First-principles data

- ZrO2 + 12.5 at.% Cr (cation basis), orthorhombic Pbca, antipolar, with 3.12% of O sites empty to balance the dopant charge, stress-free, one quasi-random Zr28Cr4O62 cell: r²SCAN+rVV10 effective coordination number of Cr 5.7, mean bond length of Cr 2.028 Å, effective coordination number of Zr 6.6, mean bond length of Zr 2.138 Å, effective coordination number of O 3.4, mean bond length of O 2.124 Å
- Hf0.5Zr0.5O2:Cr (Pca2₁, 6.25% cation-site substitution, 1.56% of O sites vacant for charge balance), stress-free, one quasi-random Hf15Zr15Cr2O63 cell: r²SCAN+rVV10 effective coordination number of Cr 5.4, mean bond length of Cr 2.003 Å, effective coordination number of Hf 6.6, mean bond length of Hf 2.125 Å, effective coordination number of Zr 6.6, mean bond length of Zr 2.139 Å
- monoclinic (P21/c) HfO2 with Cr on 6.25% of the cation sites and compensating vacancies on 1.56% of the O sites, stress-free, one quasi-random Hf30Cr2O63 cell: r²SCAN+rVV10 effective coordination number of Cr 5.3, mean bond length of Cr 1.997 Å, effective coordination number of Hf 6.6, mean bond length of Hf 2.120 Å, effective coordination number of O 3.4, mean bond length of O 2.115 Å